First-principles data

Pt(111)/ZnO(11−20) interface by r2SCAN+rVV10 (remark: this method failed a lab check: a work of adhesion's change between two substrates) => work of separation W_sep 1.52 J/m^2, effective work of adhesion min(W_sep, 2γ_metal) 1.52 J/m^2, contact angle (CA) 106 degrees